compound  space group  theory  remark  mixing energy relative to ZnSe and ZnO in the F-43m structure [meV per atom]
Zn2SeO  #115  LDA  doubtful: the cell and its end members may not have kept one structure  168.0